First-principles data

Crystal	System	Method	Remark	Result
antipolar o-Hf0.5Zr0.5O2 (Pbca) with 12.5% of cation sites occupied by Sc and 6.25% by W	σ = 0, single SQS configuration, Hf13Zr13Sc4W2O64	r2SCAN+rVV10	-	effective coordination number of Sc 6.8; mean bond length around Sc 2.163 Å; effective coordination number of Hf 6.8; mean bond length around Hf 2.131 Å; effective coordination number of Zr 6.7; mean bond length around Zr 2.140 Å
Sc-Mo co-doped m-HfO2 (P21/c), 6.25 cat% Sc and 3.12 cat% Mo	σ = 0, single SQS configuration, Hf29Sc2MoO64	r2SCAN+rVV10	-	effective coordination number of Sc 6.4; mean bond length around Sc 2.141 Å; effective coordination number of Hf 6.7; mean bond length around Hf 2.124 Å; effective coordination number of Mo 6.0; mean bond length around Mo 1.955 Å
antipolar orthorhombic (Pbca) ZrO2 with Sc on 6.25% of the cation sites and H on 3.12% of the anion sites	stress-free, one quasi-random Zr30Sc2O62H2 cell	r2SCAN+rVV10	-	effective coordination number of Sc 7.0; mean bond length around Sc 2.157 Å; effective coordination number of Zr 6.8; mean bond length around Zr 2.147 Å; effective coordination number of O 3.5; mean bond length around O 2.144 Å
charge-compensated Sc-doped tetragonal HfO2 (P42/nmc) with Sc on 6.25% of cation sites and vacancies on 1.56% of O sites	epitaxial constraint: polar phase (111), biaxial strain +3%, orientation of lowest energy for this phase, 1 SQS, Hf30Sc2O63	r2SCAN+rVV10	the tetragonal cell is distorted, and is tetragonal only on average	effective coordination number of Sc 5.7
Pbcn-phase Hf0.75Zr0.25O2 with Sc substituting 6.25% of the cations, compensated by O vacancies at 1.56% of O sites	σ = 0, single SQS configuration, Hf23Zr7Sc2O63	r2SCAN+rVV10	-	effective coordination number of Sc 5.4; mean bond length around Sc 2.080 Å; effective coordination number of Hf 5.8; mean bond length around Hf 2.079 Å; effective coordination number of Zr 5.6; mean bond length around Zr 2.089 Å